Simulation summary

Q: What does r²SCAN+rVV10 give for a single Ru adatom on Ta(110) with In in a quarter of its top layer (remark: this method missed its lab check on metal adatoms; the added element's arrangement is assumed)?
A: The energy of adsorption from the free atom (negative for stable adsorption) is -6.403 eV.